Calculated properties

Task: estimate the HSE06 result for Mn₄FePtNi₄ (P4mm, tetragonal).
Answer: density of states within about 0.2 eV of the Fermi level 0.190 states/eV per atom, spin polarisation near the Fermi level 23.08 % and largest spin moment on one atom 4.069 μB